We ran PBEsol on the (1 0 0) ordered Zr$_{0.5}$Ti$_{0.5}$Ge$_{0.5}$Si$_{1.5}$ surface (C2) (6.5 Å slab) and found that its density of states within about 0.2 eV of the Fermi level is 0.599 states/eV per atom.
We ran LDA on a neutral Se antisite on the Te site (Se$_{Te}$) (site 2 of 2) in ordered HfS$_{0.5}$Se$_{0.5}$Te (Cm) (supercell size: 36 atoms) and found that its density of states within about 0.4 eV of the Fermi level is 0.184 states/eV per atom.
When Al substituting for Sn in 2H-SnS2 (P-3m1) (under -1.6% of biaxial strain in the (0001) plane, 1 in 18) is calculated with PBE+rVV10L (remark: doubtful: it includes the strain energy of another functional's geometry), the substitution energy is -0.39 eV.
We ran PBE+D3 on the (010) surface of InGaAl2Sb4 (Cm) (4.4 Å film) and found that its electron affinity is 3.49 eV.
We ran PBEsol on the (0 1 0) MgLa$_2$TiO$_6$ surface (P2$_1$/c) (5.6 Å slab) and found that its surface energy is 1.12 J/m2.
We ran PBE on a neutral N vacancy (next to 1 Al, 2 Ga and 1 In) in InGaAlN3 (Cm) (36-atom cell) (remark: doubtful) and found that its net spin moment of the cell is 0.406 μB and its largest spin moment on one atom is 0.053 μB.
We ran r²SCAN on Ga substituting for Al in LiAlO2 (P41212) (1 in 8) and found that its substitution energy is 3.08 eV.
We ran HSE06+D4 on A-type La$_2$O$_3$ and found that its calculated widest gap near the Fermi level is 5.348 eV and its calculated gap between filled and empty levels is 5.348 eV. Experimentally, it has a band gap of 6.0 eV (indirect, approximate).
When ordered ZnSe$_{0.5}$S$_{0.5}$ (P$\bar{4}$m2) is calculated with LDA, the mean electronic relative permittivity is 6.769 and the long-wavelength refractive index (mean over directions) is 2.602.
We ran r²SCAN on Pb substituting for Sb in Cu2BiSbS4 (Pmn21) (1 in 4) and found that its calculated widest gap near the Fermi level is 0.803 eV and its calculated gap between filled and empty levels is 0.000 eV.
When a neutral Yb vacancy in YbSi (Cmcm) (32-atom cell) is calculated with r²SCAN, the density of states within about 0.4 eV of the Fermi level is 0.270 states/eV per atom.
We ran rev-vdW-DF2 on Sn-site Ga (Ga$_{Sn}$) in HfSnS$_2$Se$_2$ (P3m1) (sublattice concentration 1/4) and found that its substitution energy is 0.26 eV.